Simulation summary

Crystal	Symmetry	Case	Method	Remark	Surface energy [J/m²]
(10-11) Cu2SnP2 surface	P-3m1	thickness t = 11.8 Å	SOGGA	doubtful: it includes the strain energy of another functional's geometry	0.6
(010) Ni2AlP surface	P2_1/c	thickness t = 13.6 Å	HSE	doubtful: it includes the strain energy of another functional's geometry	1.6